r2SCAN+D3(BJ) predicts that V_Ti⁰ (site 2 of 3) in Nb1 O12 Ti5 (C2/m, no. 12) (36-atom cell, μ_i = μ_i(pure element)) (remark: doubtful: it includes the strain energy of another functional's geometry) has a defect formation energy of 10.70 eV.
SevenNet-l3i5 (machine-learned potential) gives V_Mg⁰ in Mg6 O8 Si1 (Fm-3m, no. 225) (60-atom cell, μ_i = μ_i(pure element)) a defect formation energy of 7.18 eV.
rev-vdW-DF2 predicts that Al_Mo⁰ in Al2 Mo3 W3 (R32, no. 155) (32-atom cell, μ_i = μ_i(pure element)) (remark: doubtful: it includes the strain energy of another functional's geometry) has a defect formation energy of 1.04 eV.
r²SCAN predicts that H_i⁰ in Mn1 O4 Ti1 (Cccm, no. 66) (36-atom cell, μ_i = μ_i(pure element)) has a defect formation energy of 1.91 eV.
PET-MAD-S 1.6 (machine-learned potential) predicts that a neutral Nb-on-W antisite (next to 4 V and 4 W) in NbVW2 (F-43m) (32-atom cell, from the pure elements) has a defect formation energy of 0.27 eV.
PBEsol predicts that Tl_i⁰ in Cl6 Cs2 Ti1 Tl1 (R-3, no. 148) (30-atom cell, μ_i = μ_i(pure element)) has a defect formation energy of 1.29 eV.
PBEsol gives a neutral S-on-Cu antisite in KCuS (P63/mmc) (24-atom cell, from the pure elements) a defect formation energy of 0.92 eV.
r²SCAN predicts that V_Pd⁰ in La2 Pd1 Zn1 (P21/m, no. 11) (32-atom cell, μ_i = μ_i(pure element)) has a defect formation energy of 2.26 eV.
PBEsol predicts that Li_i⁰ in CoC6N6H3 (P-31m, no. 162) (32-atom cell, μ_i = μ_i(pure element)) has a defect formation energy of -0.44 eV.
PBEsol gives a neutral S interstitial in TaNb4Se2S2 (C2/m) (27-atom cell, from the pure elements) a defect formation energy of 2.55 eV.
optB88-vdW predicts that Rh_Ti⁰ (next to 7 Rh and 1 Ti) in Rh3 Ti4 (R-3, no. 148) (28-atom supercell, Rh-rich conditions) (remark: doubtful: it includes the strain energy of another functional's geometry) has a defect formation energy of -1.21 eV.
AM05 gives a neutral As vacancy (next to 2 Ca, 1 Hf and 3 Y) in CaY2HfAs4 (P2/m) (32-atom cell, from the pure elements) (remark: doubtful: it includes the strain energy of another functional's geometry) a defect formation energy of 2.85 eV.